compound  space group  theory  result
orthorhombic Ga3 Pt1 Zr4  Pmm2  DFT-r2SCAN  free-carrier plasma energy without interband screening 3.04 eV; lowest bare plasma energy over all polarisations 1.85 eV; lowest plasmon energy ħω_pl 15.66 eV; plasmonic FOM (−Re ε/Im ε) at 633 nm 0.07; absorptance averaged over the solar spectrum in the opaque limit 44 %; VLT (10 nm film) 30 %
Ba2Pt5Si  I4mm  DFT-r2SCAN  free-carrier plasma energy without interband screening 4.21 eV; lowest bare plasma energy over all polarisations 2.21 eV; lowest plasmon energy ħω_pl 20.08 eV; absorptance averaged over the solar spectrum in the opaque limit 47 %; VLT (10 nm film) 26 %; width of the photon-energy range with hyperbolic dispersion 0.10 eV
orthorhombic As1 Ba1 P1 Pd3  Cmcm  DFT-r2SCAN  free-carrier plasma energy without interband screening 3.01 eV; lowest bare plasma energy over all polarisations 2.08 eV; lowest plasmon energy ħω_pl 11.35 eV; absorptance averaged over the solar spectrum in the opaque limit 55 %; VLT (10 nm film) 35 %; width of the photon-energy range with hyperbolic dispersion 0.00 eV
cubic Cu1 Sb1 Te1  P2_13  DFT-r2SCAN  free-carrier plasma energy without interband screening 2.61 eV; lowest plasmon energy ħω_pl 16.71 eV; absorptance averaged over the solar spectrum in the opaque limit 37 %; VLT (10 nm film) 16 %; average interband contribution to Im(ε) in the 800–2500 nm range 51
tetragonal Ge2 Rh2 U1  I4/mmm  DFT-r2SCAN  free-carrier plasma energy without interband screening 2.87 eV; lowest plasmon energy ħω_pl 15.93 eV; plasmonic FOM (−Re ε/Im ε) at 633 nm 0.00; absorptance averaged over the solar spectrum in the opaque limit 45 %; VLT (10 nm film) 31 %; average interband contribution to Im(ε) in the 800–2500 nm range 36
rhombohedral Au1 Ge6 Ni3  R-3m  DFT-r2SCAN  free-carrier plasma energy without interband screening 5.37 eV; lowest bare plasma energy over all polarisations 3.57 eV; lowest plasmon energy ħω_pl 17.45 eV; plasmonic FOM (−Re ε/Im ε) at 633 nm 0.10; absorptance averaged over the solar spectrum in the opaque limit 36 %; VLT (10 nm film) 16 %
hexagonal Co3 Si1  P6_3/mmc  DFT-r2SCAN  free-carrier plasma energy without interband screening 4.85 eV; lowest bare plasma energy over all polarisations 4.12 eV; lowest plasmon energy ħω_pl 20.52 eV; plasmonic FOM (−Re ε/Im ε) at 633 nm 0.18; absorptance averaged over the solar spectrum in the opaque limit 35 %; VLT (10 nm film) 19 %
tetragonal Si2 Y1 Zn2  I4/mmm  DFT-r2SCAN  free-carrier plasma energy without interband screening 5.86 eV; lowest bare plasma energy over all polarisations 4.93 eV; lowest plasmon energy ħω_pl 15.07 eV; plasmonic FOM (−Re ε/Im ε) at 633 nm 0.27; absorptance averaged over the solar spectrum in the opaque limit 38 %; VLT (10 nm film) 23 %
orthorhombic Mo2 Ta1 W1  Imm2  DFT-r2SCAN  free-carrier plasma energy without interband screening 6.93 eV; lowest bare plasma energy over all polarisations 6.59 eV; lowest plasmon energy ħω_pl 10.72 eV; plasmonic FOM (−Re ε/Im ε) at 633 nm 0.02; absorptance averaged over the solar spectrum in the opaque limit 36 %; VLT (10 nm film) 18 %
orthorhombic Al3 Cu3 Ti2  Pmmm  DFT-r2SCAN  free-carrier plasma energy without interband screening 3.44 eV; lowest bare plasma energy over all polarisations 2.89 eV; lowest plasmon energy ħω_pl 16.48 eV; absorptance averaged over the solar spectrum in the opaque limit 44 %; VLT (10 nm film) 32 %; width of the photon-energy range with hyperbolic dispersion 0.00 eV
tetragonal Cu1 Mg1 Si1  P4/nmm  DFT-r2SCAN  free-carrier plasma energy without interband screening 6.19 eV; lowest bare plasma energy over all polarisations 4.88 eV; lowest plasmon energy ħω_pl 2.15 eV; photon-energy span of the clear window above the plasmon 0.00 eV; plasmonic FOM (−Re ε/Im ε) at 633 nm 0.20; absorptance averaged over the solar spectrum in the opaque limit 40 %
cubic N1 Pd2 Zr4  Fd-3m  DFT-r2SCAN  free-carrier plasma energy without interband screening 2.05 eV; lowest plasmon energy ħω_pl 12.91 eV; plasmonic FOM (−Re ε/Im ε) at 633 nm 0.07; absorptance averaged over the solar spectrum in the opaque limit 47 %; VLT (10 nm film) 34 %; average interband contribution to Im(ε) in the 800–2500 nm range 39
tetragonal B1 Bi2 Sc4  I4/mmm  DFT-r2SCAN  free-carrier plasma energy without interband screening 2.20 eV; lowest bare plasma energy over all polarisations 2.00 eV; lowest plasmon energy ħω_pl 14.65 eV; absorptance averaged over the solar spectrum in the opaque limit 55 %; VLT (10 nm film) 34 %; width of the photon-energy range with hyperbolic dispersion 0.00 eV
cubic Pd1 Sc1 Zn3  Pm-3m  DFT-r2SCAN  free-carrier plasma energy without interband screening 3.08 eV; lowest plasmon energy ħω_pl 12.72 eV; plasmonic FOM (−Re ε/Im ε) at 633 nm 0.91; absorptance averaged over the solar spectrum in the opaque limit 35 %; VLT (10 nm film) 41 %; average interband contribution to Im(ε) in the 800–2500 nm range 56
Y4CuS3  Cmmm  DFT-r2SCAN  free-carrier plasma energy without interband screening 3.14 eV; lowest bare plasma energy over all polarisations 2.87 eV; lowest plasmon energy ħω_pl 13.03 eV; plasmonic FOM (−Re ε/Im ε) at 633 nm 0.22; absorptance averaged over the solar spectrum in the opaque limit 50 %; VLT (10 nm film) 46 %
monoclinic Pd8 Ti2 Y1  C2/m  DFT-r2SCAN  free-carrier plasma energy without interband screening 2.69 eV; lowest bare plasma energy over all polarisations 2.32 eV; lowest plasmon energy ħω_pl 9.85 eV; absorptance averaged over the solar spectrum in the opaque limit 44 %; VLT (10 nm film) 19 %; width of the photon-energy range with hyperbolic dispersion 0.00 eV